First-principles data

When Ba3AgCdS3F3 [Pmm2] is calculated with r2SCAN, the bulk modulus B_0 is 55 GPa.
We ran r2SCAN on Hf12Ti35Be [Amm2] and found that its cell volume per atom is 18.4 Å3/atom.
We ran r2SCAN+rVV10 on Ga7P7H3Cl3 [Cm] and found that its cell volume per atom is 19.7 Å3/atom.
When the (110) face of gadolinium zirconate [Ama2] is calculated with r2SCAN, the surface energy is 0.85 J m⁻².
When Ag17PdF9 [P3m1] is calculated with r2SCAN, with the LDA for the positron, the defect-free positron lifetime τ_bulk is 133 ps.
When Li7AgGa8Te16 [P-4] is calculated with r2SCAN, the calculated electronic band gap is 1.86 eV.
We ran r2SCAN+rVV10 on Ag2Ga2Te3Se [C2] and found that its bulk modulus B_0 is 51 GPa.
When MgCdFe15Ge7O32 [R3m] is calculated with r2SCAN+U (remark: the magnetic order is undecided), the largest local moment is 3.60 μB, the saturation magnetisation μ_0M_s is 0.00 T and the ferromagnetic stabilization energy relative to the lowest competing magnetic order is -10 meV per magnetic atom.
When the (100) face of Mg5Sn3Si2P10 [I-4] is calculated with r2SCAN+rVV10, the surface energy is 1.01 J m⁻².
We ran r2SCAN+rVV10 on Nd2SeS2 [Pnma] (remark: 4f moments left out) and found that its net magnetization is 0.00 μ_B/atom.
We ran PBEsol on Zr13Hg6N8 [P-3m1] and found that its heat of formation is -1.28 eV/atom.
When In7Ga6SbP14 [R3] is calculated with r2SCANh, the cell volume per atom is 23.4 Å3/atom.
We ran r2SCAN on Re2ZnAl [P4mm] and found that its cell volume per atom is 14.1 Å3/atom.
When PdPtSb2Se2 [P21] is calculated with r2SCAN+rVV10, the net magnetization is 0.00 μ_B/atom.
We ran r2SCAN on the (010) face of Ba8Hf3Sb4O24 [Cmmm] (remark: may be polar) and found that its surface energy is 1.33 J m⁻².
We ran HSE06 on pyrochlore lutetium stannate and found that its calculated electronic band gap is 4.39 eV.